First-principles data

PBE run on tetragonal BaPbRu2O6 [P4_2/mcm] (remark: doubtful: it includes the strain energy of another functional's geometry) finished: formation energy = -1.31 eV/atom
PBEsol run on monoclinic ordered Ta0.5Nb0.5W [C2/m], ordered C2/m structure with 44% unlike-atom pairs finished: formation energy = -0.06 eV/atom
PBE run on monoclinic TaNbCN [Cm] finished: formation energy = -0.73 eV/atom
SevenNet-l3i5 (machine-learned potential) run on monoclinic ordered Hf0.25Ti0.75O2 [Cm] finished: formation energy = -3.16 eV/atom
PBE run on monoclinic CoNi3Ge2Si2 [Pm] (remark: doubtful: it includes the strain energy of another functional's geometry) finished: formation energy = -0.39 eV/atom
TPSS run on tetragonal Au2HgSnSe4 [I-42m] (remark: doubtful: it includes the strain energy of another functional's geometry) finished: formation energy = -0.05 eV/atom
PBEsol run on Cu3Ti-type Cu3Sn finished: formation energy = -0.02 eV/atom [expt.: formation enthalpy = -32.8 kJ/mol, or -0.085 eV/atom (orthorhombic Cu3Ti type)]
MACE-MPA-0 (machine-learned potential) run on orthorhombic GeZr3O8 [Pmmm] finished: formation energy = -2.87 eV/atom
PBE run on tetragonal ZnGeAl [P4mm] finished: formation energy = 0.18 eV/atom
PET-OMAD-S (machine-learned potential) run on trigonal Pb3SeTe2 [P3m1] finished: formation energy = -0.20 eV/atom
PBEsol run on hexagonal PbGe [P6_3/mmc] finished: formation energy = 0.27 eV/atom
MACE-MPA-0 (machine-learned potential) run on Mn2PtGa [Pmmm] finished: formation energy = -0.30 eV/atom
MACE-MPA-0 (machine-learned potential) run on GePdO2 [P4/mmm] finished: formation energy = -0.48 eV/atom
revTPSS run on triclinic PbSiGe2 [P1], ordered P1 structure with 58% unlike-atom pairs (remark: doubtful: it includes the strain energy of another functional's geometry) finished: formation energy = 0.26 eV/atom
r2SCAN+rVV10 run on ScFeO3 [R3c] (remark: doubtful: it includes the strain energy of another functional's geometry) finished: formation energy = -2.64 eV/atom
MACE-MPA-0 (machine-learned potential) run on monoclinic SbAlP2 [Cm] finished: formation energy = -0.13 eV/atom
PET-MAD-S 1.6 (machine-learned potential) run on monoclinic Na4GeCS6 [Cm] finished: formation energy = -0.76 eV/atom
revPBE run on trigonal ordered WS1.5Te0.5 [P3m1] (remark: doubtful: it includes the strain energy of another functional's geometry) finished: formation energy = -0.48 eV/atom
rev-vdW-DF2 run on Sn6C [P-31c] finished: formation energy = 0.43 eV/atom
MACE-MPA-0 (machine-learned potential) run on orthorhombic ordered Cd0.5Zn0.5S0.5Se0.5 [Pmm2] finished: formation energy = -0.69 eV/atom
PET-OMat-S (machine-learned potential) run on cubic CdAg6Cl8 [Fm-3m] finished: formation energy = -0.71 eV/atom
LDA run on orthorhombic TaMo2CN2 [Amm2] (remark: doubtful: it includes the strain energy of another functional's geometry) finished: formation energy = -0.85 eV/atom
PET-MAD-S 1.6 (machine-learned potential) run on orthorhombic NbTi3Si4 [Pmmm] finished: formation energy = -0.48 eV/atom
SCAN run on tetragonal V3PdCu3Mg [P4mm] (remark: doubtful: it includes the strain energy of another functional's geometry) finished: formation energy = 0.04 eV/atom
PBEsol run on trigonal Ga5SbAs6 [P3m1] finished: formation energy = -0.15 eV/atom
PBE run on rhombohedral CSi3 [R3m] finished: formation energy = 0.28 eV/atom
PBE run on Mg4IBr7 [Cm] (remark: doubtful: it includes the strain energy of another functional's geometry) finished: formation energy = -1.47 eV/atom
r2SCAN run on monoclinic HfWN [Cm] finished: formation energy = -0.89 eV/atom
PET-OMAD-S (machine-learned potential) run on InGa2PAs2 [P3m1] finished: formation energy = -0.25 eV/atom
r2SCAN run on rhombohedral In4Ga3As7 [R3m], ordered R3m structure with 14% unlike-atom pairs (remark: doubtful: it includes the strain energy of another functional's geometry) finished: formation energy = -0.38 eV/atom
LDA run on MnFe2PtPd8 [Pmm2] (remark: doubtful: it includes the strain energy of another functional's geometry) finished: formation energy = -0.06 eV/atom
r2SCAN run on SnSSe, sheet finished: formation energy = -0.46 eV/atom